Simulation summary

| Formula | Symmetry | System | Theory | Remark | Surface energy [J/m^2] |
|---|---|---|---|---|---|
| tetragonal indium gallium phosphide In3Ga2P5 (100) | I-4m2, No. 119 | thickness t = 8.0 Å | HSE06 | - | 0.7 |
| La4In2O | I4/mmm | (100) surface, 12.2 Å film | r²SCAN | - | 0.9 |
| monoclinic Sn6SSe5 (010) | C2/m, No. 12 | thickness t = 18.9 Å | PBEsol | - | 0.4 |
| cubic Mg-Y-Ni-Cu compound MgYNiCu (110) | F-43m, No. 216 | thickness t = 11.4 Å | PBEsol | - | 1.2 |
| Rb2TeBr6 | I4/m | (101) surface, 12.4 Å film | r²SCAN | - | 0.1 |
| monoclinic V-Mo compound V6Mo (100) | C2/m, No. 12 | thickness t = 17.8 Å | LDA | doubtful: it includes the strain energy of another functional's geometry | 3.2 |
| tetragonal lanthanum tantalum germanide LaTaGe (100) | P4/nmm, No. 129 | thickness t = 8.1 Å | MACE-MPA-0 (machine-learned potential) | - | 1.3 |
| orthorhombic Mn-Fe-Co compound MnFe3Co (110) | Imm2, No. 44 | thickness t = 4.0 Å | HSE06 | doubtful: it includes the strain energy of another functional's geometry | 1.7 |